| crystal | space group | system | functional | calculated band gap [eV] | experiment |
|---|---|---|---|---|---|
| AuBaIn2Si | #107 | (100) face, 4.6 Å thick film | PBEsol | 0.0 | - |
| NaO2Tl | #141 | (101) face, 4.3 Å thick film | HSE06 | 2.7 | - |
| ordered In0.8Al0.2As | #82 | (100) face, 9.5 Å thick film | r2SCAN | 1.0 | - |
| Mo3ReS10W | #8 | isolated sheet, 1 monolayer | r2SCAN+D3(BJ)-ATM | 0.0 | - |
| BiLaNi | #216 | (110) face, 11.7 Å thick film | HSEsol | 0.4 | - |
| AlCoNiRu | #119 | (100) face, 7.2 Å thick film | HSE06 | 0.0 | - |
| AuCuSeS3 | P21/m | (001) surface, 7.6 Å film | PBEsol | 0.6 | - |
| ordered In0.5GaAl0.5O3 | #148 | (11-20) face, 5.2 Å thick film | r2SCAN | 2.6 | - |
| LaO8Ta2Y | #5 | - | SOGGA11 | 4.0 | - |
| ScZn2Zr | #123 | (110) face, 6.9 Å thick film | r2SCAN | 0.0 | - |
| Ag2Ba2Ca3 | #12 | (001) face, 8.8 Å thick film | HSE12s | 0.0 | - |
| Ga4N3As | Cm | (010) surface, 5.0 Å film | HSE06 | 1.8 | - |
| AsRhSc | #189 | (10-10) face, 22.7 Å thick film | HSE03 | 0.0 | - |
| ordered Mg0.5Cd0.5Se | #166 | (11-20) face, 5.9 Å thick film | HSEsol | 0.0 | - |
| Ba2AgCu | P21/m | (010) surface, 4.6 Å film | PBEsol | 0.0 | - |
| 9R Cu | - | - | WC | 0.0 | Cu (phase not stated): band gap = 0 eV (a metal, no gap) |
| Sn5S6 | C2/m | - | HISS | 0.9 | - |
| Hf2IrO8Ti | #35 | (100) face, 10.0 Å thick film | r2SCAN | 0.0 | - |
| As2Cs2Ga2O | #12 | (110) face, 11.4 Å thick film | r2SCAN | 1.6 | - |
| ordered Sn0.5Ge0.5Se0.5Te0.5 | #160 | (010) face, 8.3 Å thick film | r2SCAN | 0.8 | - |
| Co5MnZn2 | #139 | - | r2SCAN | 0.0 | - |
| Au2NSr4 | #139 | (001) face, 15.7 Å thick film | r2SCAN | 0.0 | - |
| CCrGaNb | #186 | (11-20) face, 6.0 Å thick film | HSE06 | 0.0 | - |
| Au2CuZn4 | #166 | (0001) face, 20.4 Å thick film | HSEsol | 0.0 | - |